r2SCAN ΔSCF on r2SCAN+rVV10 geometries run on bare monoclinic ZrO2(-111), surface Zr atom (bonded to 6 O, and to Cl of the adsorbate; 1.3 Å below the adsorbate-free surface's top heavy atom; one of 4 alike) beside reacted SiMeCl3 (split into CH3Cl2Si (on O and Zr) and Cl (on Zr)), coverage 0.75 per nm² (remark: its lab check passed, but had no case like this; other products may be lower; less sure for a transition metal in a compound) finished: core-level Zr 3d5/2 binding-energy shift (relative to the substrate's own line) = 0.08 eV, initial-state part of the Zr 3d5/2 shift (relative to the substrate's own line) = 0.08 eV, final-state (screening) part of the Zr 3d5/2 shift (relative to the substrate's own line) = 0.00 eV